First-principles data

a free-standing (100) film of 8 cation layers cut from tetragonal (P42/nmc) ZrO2, indexed on a 3.6 × 3.6 × 5.2 Å cell, at -3% biaxial strain, bare | one-shot HSE06 on r2SCAN+rVV10 orbitals and geometries (remark: not checked against measurements; the film left that phase as it relaxed, and what it became depends on the search; the k-mesh can miss a band edge) | two-surface average ionization energy (IE) 7.14 eV | EA (average of both surfaces) 2.33 eV | computed E_gap (counting any surface states) 4.81 eV
slab model of the antipolar orthorhombic Pbca Hf₀.₅Zr₀.₅O₂ (010) surface (free-standing, 6 cation layers), indexed on a 10.0 × 5.2 × 5.1 Å cell, Hf and Zr in alternate planes, at +1.5% biaxial strain, bare | one-shot HSE06 on r2SCAN+rVV10 orbitals and geometries (remark: not checked against measurements; the k-mesh can miss a band edge) | ionisation potential referenced to the higher of the two faces' vacuum levels 8.91 eV | E_vac − E_VBM at the surface with the lower E_vac 8.86 eV | χ (face with higher E_vac) 4.07 eV | electron affinity (E_vac − E_C), lower-E_vac surface 4.03 eV | computed E_gap (counting any surface states) 4.84 eV
slab model of the orthorhombic Pca21 HfO₂ (001) surface (free-standing, 2 cation layers), polar axis c, with 1 × (OH⁻ added on the positive face and H⁺ added on the negative face) per 26 Å² cell | one-shot HSE06 on r2SCAN+rVV10 orbitals and geometries (remark: not checked against measurements; sensitive to the arrangement of H; the k-mesh can miss a band edge) | ionization energy (IE) of the surface toward which the polarization points 7.49 eV | IE of the P⁻ face 7.18 eV | P+ surface electron affinity 2.32 eV | electron affinity χ of the negatively poled surface 2.00 eV | computed E_gap (counting any surface states) 5.18 eV